Simulation summary

With HSE06 hybrid DFT, we obtain for As1 B1 Ba1 S4 in Pnma a calculated bandgap of 3.34 eV.

With HSE06 hybrid DFT, we obtain for K2Y4Cu4S9 in C2/m a calculated bandgap of 1.82 eV.

With r2SCAN meta-GGA, we obtain for Ti8C4N in R-3m a calculated bandgap of 0.00 eV.

Calculations on MgIn4Bi3 in P-1 with HSE06 hybrid DFT yield a calculated bandgap of 0.00 eV.

With HSE06 hybrid DFT, we obtain for Ag5 Cu1 Se4 in Immm a calculated bandgap of 0.00 eV.

Calculations on Cd1 F6 V1 in P-1 with HSE06 hybrid DFT yield a calculated bandgap of 3.24 eV.

Calculations on Cr1 Ta12 in R-3m with r2SCAN meta-GGA yield a calculated bandgap of 0.00 eV.

With HSE06 hybrid DFT, we obtain for NaYMgWO6 in P21 a calculated bandgap of 5.08 eV.

With r2SCAN+rVV10, we obtain for Cl4 F1 In1 K2 in P4/mmm a calculated bandgap of 4.00 eV.

With HSE06 hybrid DFT, we obtain for InBS2 in R-3m a calculated bandgap of 2.21 eV.

With HSE06 hybrid DFT, we obtain for CsMn2PuCl8 in R-3 a calculated bandgap of 3.72 eV.

With HSE06 hybrid DFT, we obtain for Ba1 Co2 O7 Sn2 in C2/m a calculated bandgap of 2.21 eV.

With HSE06 hybrid DFT, we obtain for Ac1 Ba2 O6 Rh1 in C2/m a calculated bandgap of 0.97 eV.

Calculations on Be1 Hg1 S2 in I-42d with HSE06 hybrid DFT yield a calculated bandgap of 2.49 eV.

Calculations on Au3 Cu1 Sr4 in Pmm2 with r2SCAN meta-GGA yield a calculated bandgap of 0.00 eV.

With HSE06 hybrid DFT, we obtain for As1 P5 Sc6 in C2/m a calculated bandgap of 0.00 eV.